Computed values

According to PBE, VRuO4 (Cmmm) (-2.4% uniaxial strain along [001]) has a density of states at the Fermi level of 0.562 states/eV per atom, an energy relative to the unstrained cell of 4.746 meV/atom and a uniaxial stress, positive in tension of -6.599 GPa.
According to PBE, Ni2Co2GeSi (P-6m2) has a volume of 11.3 Å³/atom.
According to r2SCAN, Cd3SSe2 (I-4m2) (remark: without LO-TO splitting) has a highest zone-center phonon of 258 cm-1.
At the MACE-MPA-0 (machine-learned potential) level, Co5IrTi2 (Amm2) (remark: without LO-TO splitting) shows a highest zone-center phonon of 243 cm-1.